DFT results

- BAs(110)/Zn$_{2}$SnO$_{4}$(010) [spinel (110)] interface: r²SCAN+rVV10 work of separation 2.57 J m-2, shortest interatomic distance across the interface 1.39 angstrom, dipole-induced potential shift at the interface 0.774 eV
- LaRh(010)/HoAuSn(110) interface: r²SCAN+rVV10 (remark: this method failed a lab check: work of separation) work of separation 1.79 J m-2
- NiSi$_{2}$(110)/BeSe(110) interface: r²SCAN+rVV10 (remark: this method failed a lab check: work of separation) work of separation 0.607 J m-2
- PbS(100)/InGaO$_{3}$(11$\bar{2}$0) interface: r²SCAN+rVV10 work of separation 1.38 J m-2, shortest interatomic distance across the interface 2.42 angstrom, dipole-induced potential shift at the interface -0.199 eV
- Fm-3m YH2(111) on Fm-3m Al(100), fit 4: r²SCAN+rVV10 work of separation 1.47 J m-2, shortest interatomic distance across the interface 2.19 angstrom, contact potential difference V$_{CPD}$ -1.42 eV
- TiW(100) [bcc (100)]/RuAl(100) interface: r²SCAN+rVV10 work of separation 6.00 J m-2, shortest interatomic distance across the interface 2.22 angstrom, contact potential difference V$_{CPD}$ -0.547 eV
- Fm-3m Tl2PtCl6(110) on F-43m SiGe(110): r²SCAN+rVV10 work of separation 0.778 J m-2, shortest interatomic distance across the interface 2.12 angstrom, dipole-induced potential shift at the interface 0.783 eV
- TiN(100)/Cu$_{3}$Sn(001) interface: r²SCAN+rVV10 work of separation 1.14 J m-2, shortest interatomic distance across the interface 2.14 angstrom, contact potential difference V$_{CPD}$ -1.83 eV